DFT results

PBE run on Ni2GeSi, slab cut parallel to the (100) plane, thickness ≈ 9 Å, Pd substituted for the outermost Ge finished: DOS within ~0.2 eV of EF = 0.504 states/eV per atom
LDA (VWN) run on TiSi in Cmmm, (010) surface, 4.1 Å film finished: DOS within ~0.2 eV of EF = 0.539 states/eV per atom
PBEsol run on (110)-oriented MnFePtGa surface in F-43m, No. 216, thickness t = 8.5 Å finished: DOS within ~0.2 eV of EF = 1.104 states/eV per atom, spin polarization near the Fermi level = -55.30 %, largest local magnetic moment (spin contribution) = 3.855 Bohr magnetons
PBE run on (110)-oriented WAs2 surface in C2/m, No. 12, thickness t = 12.4 Å finished: DOS within ~0.2 eV of EF = 0.558 states/eV per atom
PBEsol run on (110)-oriented MnCoB4 surface in Pmm2, No. 25, thickness t = 4.7 Å (remark: doubtful) finished: DOS within ~0.2 eV of EF = 0.557 states/eV per atom
PBEsol run on (100)-oriented beta-Sn-type InSb surface, thickness t = 11.6 Å finished: DOS within ~0.2 eV of EF = 0.403 states/eV per atom
WC run on (100)-oriented Ag3Al surface in I4/mmm, No. 139, thickness t = 8.0 Å (remark: doubtful: the k-mesh, or the interpolation on it, may be too coarse) finished: DOS within ~0.2 eV of EF = 0.384 states/eV per atom
PBE run on TiMoN2 in P-6m2, (11-20) surface, 7.2 Å film finished: DOS within ~0.2 eV of EF = 0.670 states/eV per atom